- K2GeF6 (space group P-3m1), S on F's site: r2SCAN with HSE06 band edges (remark: further charges may be stable) emission FWHM at 300 K for hole capture in charge state -1 0.69 eV
- SrAs$_2$O$_6$ (space group P$\bar{3}$1m, trigonal), Ni substituting for As: r2SCAN with HSE06 band edges PL FWHM (300 K, electron capture, initial charge 0) 0.59 eV
- Hf$_2$ZrPt$_4$Sb$_4$ (space group I$\bar{4}$2m, tetragonal), Sb vacancy, crystallographic site 4e, x/a = 0, y/b = 0, z/c = 0.27: r2SCAN with HSE06 band edges PL FWHM (300 K, electron capture, initial charge 0) 0.17 eV
- SrAlF$_5$ (space group P2$_1$/c, monoclinic), O substituting for F, crystallographic site 4e, x/a = 0.37, y/b = 0.01, z/c = 0.78: r2SCAN with HSE06 band edges PL FWHM (300 K, electron capture, initial charge 0) 0.94 eV
- Ga2Te3 (space group Cc), interstitial Ga: r2SCAN+rVV10 with HSE06 band edges PL FWHM (300 K, electron capture, initial charge +3) 0.23 eV
- 3C-SiC, Mo substituting for Si: HSE06 emission FWHM at 300 K for hole capture in charge state 0 0.41 eV
- In$_2$AlN$_3$ (space group Cmc2$_1$, orthorhombic), C substituting for N, Wyckoff 8b, (x, y, z) = (0.15, 0.18, 0.6): r2SCAN with HSE06 band edges emission FWHM at 300 K for hole capture in charge state -1 0.36 eV
- kesterite-type Cu$_2$MgSnSe$_4$, Sb substituting for Sn: r2SCAN with HSE06 band edges emission FWHM at 300 K for hole capture in charge state 0 0.17 eV
- KBiS$_2$ (space group R$\bar{3}$m, rhombohedral), Bi-on-S antisite: r2SCAN+rVV10 with HSE06 band edges (remark: further charges may be stable) PL FWHM (300 K, electron capture, initial charge 0) 0.37 eV
- SrCa$_2$P$_2$ (space group P$\bar{3}$m1, trigonal), Sr vacancy: r2SCAN+rVV10 with HSE06 band edges (remark: further charges may be stable) PL FWHM (300 K, electron capture, initial charge -1) 0.34 eV
- brannerite-type ZnV$_2$O$_6$, vanadium vacancy: r2SCAN with HSE06 band edges (remark: further charges may be stable) emission FWHM at 300 K for hole capture in charge state -5 0.40 eV
- Ba$_2$BN$_2$F (space group Pnma, orthorhombic), K substituting for Ba, on the 4c site with fractional coordinates (0.18, 0.25, 0.51): r2SCAN with HSE06 band edges (remark: further charges may be stable) PL FWHM (300 K, electron capture, initial charge 0) 0.47 eV